Simulation summary

| formula | space group | theory | electron effective mass [electron masses] |
|---|---|---|---|
| GaInO3 | C2/m, monoclinic | vdW-DF-cx | 0.16 |
| Sc5AlN6 | R32, rhombohedral | TPSS | 0.44 |